First-principles data

r²SCAN predicts that CoTiP in No. 62 has a shear modulus G of 142 GPa and a modulus of elasticity in tension of 352 GPa.
r2SCAN+rVV10 predicts that radium nitrate (Ra(NO3)2) in No. 2 has a shear modulus G of 12 GPa and a modulus of elasticity in tension of 32 GPa.
r2SCAN+rVV10 gives CaRb4F6 in No. 167 a shear modulus G of 16 GPa and a modulus of elasticity in tension of 42 GPa.
r2SCAN+rVV10 gives BiMg3I3 in I4132 a shear modulus G of 15 GPa and a modulus of elasticity in tension of 39 GPa.
r²SCAN gives PbMg2O4 in Fd-3m a shear modulus G of 55 GPa and a modulus of elasticity in tension of 146 GPa.
r²SCAN gives Be4W3Ti3Si2 in No. 38 a shear modulus G of 136 GPa and a modulus of elasticity in tension of 332 GPa.
r²SCAN gives Cu3B5O9 in No. 19 a shear modulus G of 73 GPa and a modulus of elasticity in tension of 159 GPa.
r²SCAN gives AlRuCa in No. 74 a shear modulus G of 47 GPa and a modulus of elasticity in tension of 122 GPa.
r²SCAN gives OsRe3Sc2 in No. 194 a shear modulus G of 73 GPa and a modulus of elasticity in tension of 200 GPa.
r²SCAN gives TaZn2Cu3O6 in No. 12 a shear modulus G of 42 GPa and a modulus of elasticity in tension of 114 GPa.
r²SCAN predicts that Hf2MnN4 in No. 194 has a shear modulus G of 66 GPa and a modulus of elasticity in tension of 181 GPa.
r²SCAN gives Y2CaC6 in No. 139 a shear modulus G of 40 GPa and a modulus of elasticity in tension of 105 GPa.
r²SCAN predicts that sulfurous anhydride (SO2) in No. 41 has a shear modulus G of 5 GPa and a modulus of elasticity in tension of 12 GPa.
r2SCAN+rVV10 predicts that LiAl4Sb4Br in Pmn21 has a shear modulus G of 18 GPa and a modulus of elasticity in tension of 48 GPa.
r2SCAN+rVV10 predicts that Mg4K2Cs3F13 in No. 139 has a shear modulus G of 33 GPa and a modulus of elasticity in tension of 84 GPa.
r²SCAN predicts that Cu2Sr3O6 in No. 139 has a shear modulus G of 61 GPa and a modulus of elasticity in tension of 156 GPa.